Computed values

When a Ge dangling bond (backed by two Si and one Ge) near the interface of SiO2 on relaxed Si0.5Ge0.5(001) (0.5 Å into the Si0.5Ge0.5 from interface 2, total charge 0, reaction: Ge• + NH3 → Ge-NH2 + H) is calculated with LC-ωPBE (remark: one path at one site in one model; the bonds that change differ from those named; the released atom ends up bonded, not free; not checked against measurements), the energy of the transition state relative to the neutral dangling bond alone and NH3 in the gas is 1.26 eV and the energy of the final state relative to the neutral dangling bond alone and NH3 in the gas is 0.56 eV.